First-principles data

When Cl on C's site in C in Fd-3m is calculated with G0W0@r2SCAN + r2SCAN relaxation energies (remark: an unsure finite-size correction; the host's gap may be too narrow; not converged with the cell's size; not checked against measurements), the transition level above valence band (+2/+1) is 1.70 eV.
When Ge on Be's site in wurtzite BeO in P63mc is calculated with G0W0@r2SCAN + r2SCAN relaxation energies (remark: the host's gap may be too narrow; not converged with the cell's size; not checked against measurements), the transition level above valence band (0/-1) is 8.34 eV and the transition level above valence band (-1/-2) is 8.62 eV.
When the F-Si pair (F_O–Si_Hf) in polar orthorhombic hafnium oxide in Pca2₁, No. 29 (energetically preferred configuration in each charge state) is calculated with DD-r2SCAN (remark: its two charges lie on unlike sites or axes; not checked against measurements), the transition level above valence band (+1/-1) is 5.56 eV, the pressure coefficient of the transition level's height above the valence band (+1/-1) is 16 meV/GPa and the pressure coefficient of the transition level's depth below the conduction band (+1/-1) is -5 meV/GPa.
We ran rev-vdW-DF2 on As on Se's site in free-standing monolayer 1T-PtSe2 (remark: such values missed their lab check) and found that its transition level above valence band (+1/0) is -0.11 eV, its transition level below conduction band (+1/0) is 1.41 eV, its transition level relative to the vacuum level (+1/0) is -5.97 eV, its transition level above valence band (0/-1) is 0.73 eV, its transition level below conduction band (0/-1) is 0.57 eV and its transition level relative to the vacuum level (0/-1) is -5.13 eV.
When F on O's site next to N on O's site in MgO in Fm-3m (in its lowest form at each charge) is calculated with r²SCAN (remark: the pair may not be bound; one charge would lose its carrier to a band; not checked against measurements), the transition level above valence band (+2/+1) is -0.02 eV, the pressure coefficient of the transition level's height above the valence band (+2/+1) is -16 meV/GPa and the pressure coefficient of the transition level's depth below the conduction band (+2/+1) is 77 meV/GPa.
When the Hf-vacancy pair (Hf_Si–Vac_O) in α-quartz silica (overall spin moment 0 μB when the defect charge is 0, 1 μB when it is -1) is calculated with DD-r2SCAN (remark: the same atoms are lower as another defect), the transition level above valence band (0/-1) is 8.79 eV and the transition level below conduction band (0/-1) is 1.79 eV.
When an extra Li atom in porous organosilicate glass (SiCOH) with two methyl groups to three Si (averaged over the lowest-energy site in each cell) is calculated with r2SCAN+rVV10 on r2SCAN geometries (remark: not checked against measurements; the glass is a bond-switching model), the transition level above valence band (+1/0) is 5.42 eV.
We ran r2SCAN+rVV10 on substitutional defect F_S in an unsupported 2H-WS₂ sheet one monolayer thick (remark: such values missed their lab check) and found that its transition level above valence band (+1/0) is 0.99 eV, its transition level below conduction band (+1/0) is 0.98 eV, its transition level relative to the vacuum level (+1/0) is -4.96 eV, its transition level above valence band (0/-1) is 2.03 eV, its transition level below conduction band (0/-1) is -0.06 eV and its transition level relative to the vacuum level (0/-1) is -3.92 eV.
When interstitial P (Pᵢ) in romarchite (tin monoxide) is calculated with DD-RSH-CAM + a hydrogenic model with r2SCAN's band mass (remark: an unsure finite-size correction; a lower state may be missing; the host's gap may be too wide; this method missed its lab check), the transition level above valence band (0/-1) is 0.11 eV and the transition level below conduction band (0/-1) is 0.39 eV.
When Pd on In's site in zinc-blende InP in F-43m is calculated with r2SCAN+rVV10 with HSE06 band edges (remark: less sure for a partly filled d or f shell), the transition level above valence band (+1/0) is 0.35 eV, the transition level below conduction band (+1/0) is 1.07 eV, the transition level above valence band (0/-1) is 0.71 eV and the transition level below conduction band (0/-1) is 0.70 eV.
We ran DD-r2SCAN on a Mg dopant on a Zr site (Mg_Zr) in monoclinic zirconia in P2₁/c, No. 14 (energetically preferred configuration in each charge state) (remark: not checked against measurements) and found that its transition level above valence band (0/-2) is 1.68 eV, its pressure coefficient of the transition level's height above the valence band (0/-2) is 6 meV/GPa and its pressure coefficient of the transition level's depth below the conduction band (0/-2) is -4 meV/GPa.
When isolated Ti adatom on an unsupported 1T-PtS₂ monolayer is calculated with dielectric-dependent range-separated hybrid r2SCAN (remark: one charge is never the lowest in HSE06 (negative U); such values missed their lab check), the transition level above valence band (+2/+1) is 0.42 eV, the transition level below conduction band (+2/+1) is 2.74 eV and the transition level relative to the vacuum level (+2/+1) is -6.84 eV.
We ran r2SCAN+rVV10 on Pd on W's site in free-standing monolayer 2H-WSe2 (remark: such values missed their lab check) and found that its transition level above valence band (+1/0) is 0.20 eV, its transition level below conduction band (+1/0) is 1.50 eV, its transition level relative to the vacuum level (+1/0) is -5.15 eV, its transition level above valence band (0/-1) is 1.16 eV, its transition level below conduction band (0/-1) is 0.54 eV and its transition level relative to the vacuum level (0/-1) is -4.18 eV.
We ran DD-RSH-CAM on B on Si's site in HfSiO4 in I41/amd (remark: a charge may not be stable; this method missed its lab check) and found that its transition level above valence band (+3/+2) is 0.30 eV and its transition level below conduction band (+3/+2) is 8.56 eV.
When a B dopant on an O site (B_O) in sinoite (disilicon dinitride oxide) is calculated with DD-RSH-CAM (remark: a charge may not be stable; the host's gap may be too wide), the transition level above valence band (+3/+2) is 1.53 eV, the transition level below conduction band (+3/+2) is 6.58 eV, the transition level above valence band (+2/+1) is 1.59 eV and the transition level below conduction band (+2/+1) is 6.52 eV.
When Si on Sn's site in free-standing monolayer 1T-SnS2 is calculated with dielectric-dependent range-separated hybrid r2SCAN (remark: such values missed their lab check), the transition level above valence band (+2/0) is 0.88 eV, the transition level below conduction band (+2/0) is 2.71 eV and the transition level relative to the vacuum level (+2/0) is -7.15 eV.
We ran r2SCAN with HSE06 band edges on interstitial Si (Siᵢ) in ordered Hf₀.₅Zr₀.₅O₂ in P2₁, No. 4 (ordered phase of the alloy) (remark: a lower state may be missing; the host's gap may be too narrow; the guest may have taken a host atom's site) and found that its transition level above valence band (-2/-4) is 4.92 eV and its transition level below conduction band (-2/-4) is 0.78 eV.
When interstitial Cr in beta-Ga2O3 in C2/m is calculated with r2SCAN with HSE06 band edges (remark: a lower state may be missing; less sure for a partly filled d or f shell; the host's gap may be too narrow), the transition level above valence band (+1/0) is 3.77 eV and the transition level below conduction band (+1/0) is 0.42 eV.
We ran HSE on amorphous In₂O₃ containing an O_i defect (site where the 0 charge state forms a peroxide anion, each O coordinated to two In, at 2.13 and 2.21 Å for one O and 2.18 and 2.28 Å for the other) (remark: a learned potential made the glass; not checked against measurements, and a related check on crystals missed; one site in one model) and found that its transition level above valence band (0/-2) is 1.68 eV.
When substitutional Br on the S site in freestanding 1T-ZrS₂ monolayer is calculated with r2SCAN+rVV10 + spin-orbit coupling (remark: a shallow level, mostly set by the cell's size; depends on the cell's size; such values missed their lab check), the transition level above valence band (+1/0) is 1.29 eV, the transition level below conduction band (+1/0) is 0.21 eV and the transition level relative to the vacuum level (+1/0) is -5.47 eV.
When O₂ substituting for Se in freestanding single-layer GaSe is calculated with dielectric-dependent range-separated hybrid r2SCAN (remark: depends on the cell's size; such values missed their lab check), the transition level above valence band (0/-1) is 3.40 eV, the transition level below conduction band (0/-1) is 0.33 eV and the transition level relative to the vacuum level (0/-1) is -3.39 eV.
When interstitial F (Fᵢ) in 2H-molybdenum disulfide is calculated with DD-RSH-CAM (remark: a lower state may be missing; this method missed its lab check), the transition level above valence band (+1/-1) is 0.32 eV and the transition level below conduction band (+1/-1) is 1.15 eV.
We ran G0W0@r2SCAN + r2SCAN+rVV10 relaxation energies on interstitial P in GeAsSe in Pnna (remark: a lower state may be missing; a charge may not be stable; not converged with the cell's size; not checked against measurements) and found that its transition level above valence band (+1/0) is 0.86 eV.
We ran HSE on a P dopant on an O site (P_O) in IGZO (InGaZnO₄) in P2/m, No. 10 (ordered cations, at the O site with nearest neighbours 2 Ga + 2 Zn (d_avg = 2.03 Å), spin moment 1 μB in the +2 charge state and 0 μB in the +1 charge state) (remark: one charge is never the lowest (negative U)) and found that its transition level above valence band (+2/+1) is 1.27 eV and its transition level below conduction band (+2/+1) is 1.75 eV.
When interstitial Zn (Znᵢ) in PZT 50/50 (Pb₂ZrTiO₆) in R3m, No. 160 is calculated with DD-RSH-CAM (remark: a lower state may be missing; this method missed its lab check), the transition level above valence band (+2/+1) is 3.16 eV and the transition level below conduction band (+2/+1) is 1.23 eV.
We ran HSE on O2 on Se's site in free-standing monolayer PdSe2 (pentagonal) (remark: the same atoms are lower as another defect; such values missed their lab check) and found that its transition level above valence band (+1/0) is -0.30 eV, its transition level below conduction band (+1/0) is 2.52 eV and its transition level relative to the vacuum level (+1/0) is -6.28 eV.
When substitutional Ti on the Zr site in freestanding 1T-ZrSe₂ monolayer is calculated with dielectric-dependent range-separated hybrid r2SCAN (remark: such values missed their lab check), the transition level above valence band (0/-1) is 1.34 eV, the transition level below conduction band (0/-1) is 0.48 eV and the transition level relative to the vacuum level (0/-1) is -5.16 eV.
When a P dopant on a Si site (P_Si) in zircon (ZrSiO₄) is calculated with r2SCAN with HSE06 band edges + a polaron self-interaction correction (remark: a charge may not be stable; the host's gap may be too narrow; this method missed its lab check), the transition level above valence band (+1/0) is 5.47 eV and the transition level below conduction band (+1/0) is 0.98 eV.
When a vacancy of O next to a vacancy of O in wurtzite ZnO in P63mc (net spin 1 μB at charge +1 and 0 μB at charge 0) is calculated with HSE (remark: one charge is never the lowest (negative U); the pair isn't bound at some charges), the transition level above valence band (+1/0) is 1.56 eV and the transition level below conduction band (+1/0) is 0.99 eV.
We ran r2SCAN with HSE06 band edges on Al-site Bi in monoclinic ordered In0.125Al0.875N in Cm (ordered compound, not a random alloy, Wyckoff site 2a, 4 × N at d_avg = 1.91 Å) (remark: spin-orbit coupling matters here, and is left out; a charge may not be stable; the host's gap may be too narrow) and found that its transition level above valence band (0/-1) is 4.51 eV and its transition level below conduction band (0/-1) is 0.02 eV.
We ran DD-RSH-CAM on a P dopant on a Te site (P_Te) in alpha-tellurium dioxide (remark: a charge may not be stable; the host's gap may be too wide; this method missed its lab check) and found that its transition level above valence band (+1/0) is 2.67 eV, its transition level below conduction band (+1/0) is 2.26 eV, its transition level above valence band (0/-1) is 2.71 eV and its transition level below conduction band (0/-1) is 2.22 eV.
We ran HSE06 + a hydrogenic model with r2SCAN's band mass on a S dopant on a N site (S_N) in indium nitride (InN) (remark: an unsure finite-size correction; this method missed its lab check) and found that its transition level above valence band (+1/0) is 0.68 eV and its transition level below conduction band (+1/0) is 0.00 eV.